{"compound": "La3Re2O10", "space_group": "C2/m", "method": "DFT-r2SCAN", "remark": "without LO-TO splitting", "highest zone-center phonon frequency [cm⁻¹]": 794}
{"compound": "monoclinic CuTi2O5", "space_group": "#15", "method": "DFT-r2SCAN", "remark": "without LO-TO splitting", "highest zone-center phonon frequency [cm⁻¹]": 796}
{"compound": "monoclinic Sr2LaTaO6", "space_group": "#14", "method": "DFT-r2SCAN", "remark": "without LO-TO splitting", "highest zone-center phonon frequency [cm⁻¹]": 766}
{"compound": "rhombohedral Zn2CoWO6", "space_group": "#146", "method": "r2SCAN+U", "remark": "without LO-TO splitting", "highest zone-center phonon frequency [cm⁻¹]": 820}